Computed values

When the recoil ejection of MoCl from the surface of single layer of MoS2, modified by S→Cl substitution at 8.6 per nm² (kick along the outward normal to the group MoCl as a whole with ligands that it shared with its neighbours, which has 3 Mo-S, 2 Mo-Cl and 2 Cl-Mo bonds to the surface and whose Mo lies 1.97 Å below the highest atom, 1.40 nm² cell at 0 K) is calculated with r²SCAN, the mean Mo-S bond length between it and the substrate before the kick is 2.41 Å, the mean Mo-Cl bond length between it and the substrate before the kick is 2.52 Å, the mean Cl-Mo bond length between it and the substrate before the kick is 2.47 Å, the Mo–Cl distance inside the group before the recoil kick is 2.47 Å, the net Bader (AIM) charge on the group in the pre-recoil state is 0.64 e and the atoms-in-molecules (AIM) charge on the kicked Mo before the impulse is 1.12 e.